Simulation summary

We ran HSE06 on a hydrogen–beryllium defect pair (H_i–Be_Al) in wurtzite AlN (space group P63mc) (most stable configuration of each charge state) (remark: not checked against measurements) and found that its change in formation energy at a hydrostatic volume change of -1.5% (charge 0) is -2 meV, its change in formation energy at a hydrostatic volume change of +1.5% (charge 0) is -2 meV, its change in formation energy at -2% biaxial strain in the (001) plane (charge 0) is -222 meV, its change in formation energy at +2% biaxial strain in the (001) plane (charge 0) is 184 meV, its change in formation energy at -1% strain under uniaxial stress along [100] in the most favourable orientation (charge 0) is -37 meV and its change in formation energy at +1% strain under uniaxial stress along [100] in the most favourable orientation (charge 0) is 35 meV.
When a magnesium–gallium defect pair (Mg_Si–Ga_Si) in 4H-SiC (most stable configuration of each charge state) is calculated with HSE06 (remark: the pair may not be bound; not checked against measurements), the change in formation energy at a hydrostatic volume change of -1.5% (charge -2, Fermi level at the valence band top) is 274 meV, the change in formation energy at a hydrostatic volume change of +1.5% (charge -2, Fermi level at the valence band top) is -272 meV, the change in formation energy at -2% biaxial strain in the (001) plane (charge -2, Fermi level at the valence band top) is 634 meV, the change in formation energy at +2% biaxial strain in the (001) plane (charge -2, Fermi level at the valence band top) is -984 meV, the change in formation energy at -1% strain under uniaxial stress along [100] in the most favourable orientation (charge -2, Fermi level at the valence band top) is 17 meV and the change in formation energy at +1% strain under uniaxial stress along [100] in the most favourable orientation (charge -2, Fermi level at the valence band top) is -238 meV.